Simulation summary

Calculations on copper on the zinc site in zincblende ZnSe in #216 (charge -1) with DFT-r2SCAN yield an average Bader charge of 4 Se atoms 2.4 Å from the defect center of -0.77 e and an average Bader charge of 11 Zn atoms 4.0 Å from the defect center of 0.79 e.